DFT results

NbSc₄N₅ [I4/m, No. 87], (001) facet / r²SCAN / surface energy: 1.39 J/m2
chalcopyrite AgAlSe2 [I-42d], (110) surface / r2SCAN+rVV10 / surface energy: 0.54 J/m2